DFT results

r2SCAN meta-GGA run on Ti2CN (space group I41/amd), V_N–B complex (remark: not checked against measurements) finished: log10 of the vacancies per host atom needed to trap half of the B (100 °C) = -52.0, log10 of the vacancies per host atom needed to trap half of the B (400 °C) = -29.0, log10 of the vacancies per host atom needed to trap half of the B (800 °C) = -18.4